Computed values

Within LAK on r2SCAN geometries, an O atom (bonded to 1 In, 1 Ga and 2 Zn; 2.75 Å from the defect) at an O vacancy holding one H (charge -1; as H on metal; the missing O was bonded to 2 In and 2 Zn; nearest metals Zn at 1.9 Å, In at 2.1 Å, Zn at 2.7 Å, In at 3.0 Å and Ga at 3.2 Å) in amorphous In-Ga-Zn-O (In:Ga:Zn = 1:1:2) (remark: such values missed their lab check; a learned potential made the glass; metals trap two of the electrons, and in HSE06 such forms are almost never as stable as charge +1) is found to have a quadrupole coupling C_Q of ¹⁷O of -1.15 MHz.
the 8-formula-unit perovskite SrHfO3 cell containing 1 Mg and 1 W in place of Hf atoms (lowest arrangement found, stress-free, space group P-1) was studied in r2SCAN+rVV10 (remark: not checked against measurements), where its effective coordination number of Hf equals 6, its largest displacement of Hf from its ideal site equals 0.00 Å, its mean bond length of W equals 1.925 Å, its shortest bond of W equals 1.885 Å, its effective coordination number of W equals 5.9 and its largest displacement of W from its ideal site equals 0.00 Å.
Within HSE06, W on Hf's site next to interstitial H in HfZrO4 (space group Pc) (net spin 1 μB at charge 0 and 2 μB at charge -1, in a metastable form at charge -1) (remark: the carrier changes its orbital on the way; such barriers missed their lab check, and real ones can be far lower) is found to have a Marcus capture barrier (electron capture at charge 0) of 0.01 eV.
Ge–Ge bond cleavage by water in the Ge cluster model Ge(GeH3)(OH)2-GeH3 in the aqueous phase (4 further explicit waters, in pure water, associative path) was studied in PBE0-D3(BJ)/SMD//B3LYP-D4 (remark: this method missed its lab check; in ωB97M-V/SMD it lies below a neighboring minimum, so is no barrier from that side), where its Gibbs energy of the first transition state relative to the separated reactants (Ge-O forms and 2 H transfers, 25 °C) equals 84.5 kJ/mol, its Gibbs energy of the second transition state relative to the separated reactants (Ge-Ge breaks, 25 °C) equals 125.8 kJ/mol and its Gibbs energy of the third transition state relative to the separated reactants (H transfer, 25 °C) equals 124.1 kJ/mol.
Within PBEsol, titanium(IV) oxide (space group P4_2/mnm, no. 136) (rutile-type structure, in tension along [001], other stresses relaxed) (remark: past the first instability in r2SCAN) is found to have a true tensile stress (at 45% tensile strain) of 49.3 GPa.
the gas-phase protolysis AlCl3 + CH3C(O)OH → Al(CH3C(O)O)Cl2 + HCl was studied in transition-state theory with Eckart tunneling on ωB97M-V//ωB97X-D3(BJ) (remark: this method missed its lab check on rates; overstated, as the saddle lies below the reactants), where its log10 of the rate constant in cm³ molecule⁻¹ s⁻¹ (100 °C, high-pressure limit) equals -9.7, its log10 of the rate constant in cm³ molecule⁻¹ s⁻¹ (200 °C, high-pressure limit) equals -10.4, its log10 of the rate constant in cm³ molecule⁻¹ s⁻¹ (300 °C, high-pressure limit) equals -11.0 and its log10 of the rate constant in cm³ molecule⁻¹ s⁻¹ (400 °C, high-pressure limit) equals -11.4.
An O atom (bonded to 3 In and 1 Zn; 2.14 Å from the defect) at an O vacancy with one H 3.4 Å away (charge -1; as H on metal; the missing O was bonded to 3 In and 1 Zn; the metals nearest to the vacant site are Zn at 1.6 Å, In at 1.9 Å, In at 1.9 Å, In at 2.8 Å and In at 3.4 Å) in amorphous InZnO_x (In/Zn = 1/1) was studied in HSE06 on r2SCAN geometries (remark: such values missed their lab check; a learned potential made the glass; it may ionize in a larger cell; metals trap two of the electrons, and in HSE06 such forms are almost never as stable as charge +1), where its quadrupole coupling C_Q of ¹⁷O equals 3.47 MHz.
the gas-phase protolysis TiCpCl3 + HI → TiCl3I + CpH was studied in ωB97X-D3(BJ), where its Ti-C distance (reacting bond in the first reactant) equals 2.32 Å, its Ti-C Mayer bond order (reacting bond in the first reactant) equals 2.13, its Hirshfeld charge on the Ti in the first reactant equals 0.35 e, its H-I distance (reacting bond in the second reactant) equals 1.61 Å and its H-I Mayer bond order (reacting bond in the second reactant) equals 0.99.
Within LAK on r2SCAN geometries, an O atom (bonded to 1 In and 2 Ga at 1.84 to 2.17 Å) in amorphous In-Ga oxide (In:Ga = 1:5) (defect-free, quenched sample 3) (remark: such values missed their lab check; a learned potential made the glass) is found to have a quadrupole coupling C_Q of ¹⁷O of 5.13 MHz.
The ligand transfer F* + AlCl2(CH3) → Cl* + AlFCl(CH3), which hands Cl to a top Li atom (originally bonded to 5 F) on (100) LiF (1.18 nm² cell) was studied in r2SCAN+rVV10, where its Bader charge of the reacting F atom at the transition state equals -0.93 e, its Bader charge of the reacting Al atom at the transition state equals 2.49 e and its Bader charge of the reacting Cl atom at the transition state equals -0.87 e.
Within HSE06 on r2SCAN geometries, an O atom (bonded to 3 In and 1 Ga; 3.63 Å from the defect) at interstitial H (charge -1; as H on metal; nearest metals In at 1.9 Å, In at 2.0 Å, In at 2.3 Å, Ga at 3.2 Å and In at 3.3 Å) in amorphous InGaO_x (In/Ga = 2/1) (remark: such values missed their lab check; a learned potential made the glass; usually not the lowest form at this charge) is found to have a quadrupole coupling C_Q of ¹⁷O of 2.39 MHz.
Within PBE0-D3(BJ)//ωB97X-D3(BJ), the gas-phase protolysis Al(C2H5)3 + CH3C(O)OH → Al(CH3C(O)O)(C2H5)2 + C2H6 is found to have a reaction enthalpy at 298 K of -225.7 kJ/mol.
The band of the symmetric C-H stretch of CH3 bonded to Si (2 modes per cell) at the reacting site after the step O-H* + SiMe3(OEt) → O-SiMe2(OEt)* + CH4 on SiO2(101) (α-cristobalite, 4.9 single silanols/nm²) (1.6 nm² cell) was studied in PBEsol (remark: the product may have lower forms), where its mean length of the stretching bonds equals 1.103 Å.
The reaction OH(surface) + HBr(g) → Br(surface) + H2O(g) on m-ZrO2(001) with 7.5 bridging OH nm⁻², after Br substitution of 5.6 OH nm⁻² (1.07 nm² cell) was studied in RPA@PBEsol//r2SCAN+rVV10 (remark: not checked against measurements), where its mean reaction energy (from zero up to this coverage) equals 0.01 eV.
Ta at the coincidence interface of Ir(111) with Ta-terminated WC-type TaN(0001) (most stable site, one solute atom per 1.02 nm², matched at 16:13 surface cells, rotated by 13.9°, TaN strained by 2.7% and 2.7%) was studied in r2SCAN (remark: an idealized interface, with no sites tried inside the TaN), where its shortest Ta-Ir distance from the solute equals 2.70 Å, its Bader charge of the Ta solute equals 1.75 e, its Hirshfeld magnetic moment of the Ta solute equals 0.00 μB and its Voronoi volume of the Ta solute equals 14.4 Å³.
Te on S's site beside a vacancy of S across the layer in free-standing monolayer 2H-MoS2 was studied in r2SCAN+rVV10 (remark: a lower bound, as the guest's own compounds aren't counted; not checked against measurements), where its formation energy when neutral (Mo-rich, with Te from solid Te) equals 1.48 eV and its formation energy when neutral (S-rich, with Te from solid Te) equals 4.26 eV.
Li_{Ga}–Be_{i} in wurtzite gallium mononitride (space group P6_3mc, no. 186) (net spin 1 μB at charge +1 and 0 μB at charge 0) was studied in HSE06 (remark: it has rearranged away from the named sites; the same atoms are lower as another defect; such barriers missed their lab check, and real ones can be far lower), where its classical capture barrier from the configuration-coordinate curves (electron capture at charge +1) equals 1.90 eV and its classical capture barrier from the configuration-coordinate curves (hole capture at charge 0) equals 0.05 eV.
A Pt atom (bonded to 4 C, and to 2 O of the surface) of intact adsorbed Pt(MeCp)Me3 on amorphous InGaZnO4 with a surface OH density of 6.9 nm⁻² (coverage 0.86 per nm²) was studied in HSE06 ΔSCF on r2SCAN+rVV10 geometries (remark: its lab check passed, but had no case like this; one small patch, and a learned potential made the glass; the surface is metastable, as it has a lower form; partly dissociated, with a bond stretched by over 18%; its calibration, in a metal, may not carry over; a bond of the surface opens; less sure for a transition metal in a compound), where its core-level Pt 4f7/2 binding energy (from the vacuum level of the adsorbate-free surface, calibrated to one measured line) equals 78.39 eV.
Within DD-PBE0 on HSE06 geometries, C_{Si}–Ge_{Si} in β-trisilicon tetranitride (charge -1, spin 1/2, about C1 symmetry, nucleus: Si with 4 N at 1.73 to 1.77 Å, 2.99 Å from the atom with the most spin) (remark: the isotropic part lacks core polarization) is found to have an isotropic ²⁹Si hyperfine coupling a of -75.0 MHz and an axial ²⁹Si hyperfine coupling b (A∥ = a + 2b) of -4.18 MHz.
Within BEEF-vdW on rev-vdW-DF2 geometries, an ordered monolayer of the amine C18H39N (R-NH2 → RNH2*, R = octadecyl) on clean ruthenium (0001) surface (5.29 molecules per nm², 1 per cell) (remark: not checked against measurements) is found to have a reaction energy per molecule (from the uncoated surface and the gas, negative if favourable) of -1.97 eV and a work function of the uncoated surface of 5.23 eV.
Within rev-vdW-DF2//r2SCAN+rVV10, the removal of one surface atom as Ir(g) on Ir(100) surface carrying 6.8 adsorbed iodine atoms per nm², with no termination before adsorption (1.18 nm² cell) (remark: not checked against measurements; an upper bound) is found to have a removal energy (at the easiest site found, with any ligands taken from the surface) of 7.99 eV.
Within r2SCAN on HSE06 geometries, Hf_{Ga}–Mg_{Ga} in monoclinic gallia (charge +1, spin 1/2, on the Ga site with 6 O at a mean 2.00 Å and the Ga site with 6 O at a mean 2.00 Å, about C1 symmetry, nucleus: Mg with 6 O at 1.98 to 2.12 Å, part of the defect, 2.12 Å from the atom with the most spin) is found to have a net spin on the atom (in its Voronoi cell) of -0.004 electrons.
Within r2SCAN ΔSCF on r2SCAN+rVV10 geometries, a C atom (bonded to O and 2 Co) of intact adsorbed dicobalt hexacarbonyl tert-butylacetylene on bare (100)-oriented germanium surface with asymmetric dimers in a primitive (2×2) pattern (coverage 0.78 per nm²) (remark: its lab check passed, but had no case like this; partly dissociated, with a bond stretched by over 18%; less sure, as electrons probably drifted into a level that the hole pulls down) is found to have a core-level C 1s binding energy (from the vacuum level of the adsorbate-free surface, calibrated to one measured line) of 291.37 eV.
Within HISS, the point defect B_{Si} in hafnon (hafnium(IV) silicate) (net spin 1 μB at charge 0 and 0 μB at charge -1) (remark: the carrier changes its orbital on the way; from an extrapolated curve; such barriers missed their lab check, and real ones can be far lower) is found to have a classical capture barrier from the configuration-coordinate curves (hole capture at charge -1) of 0.01 eV.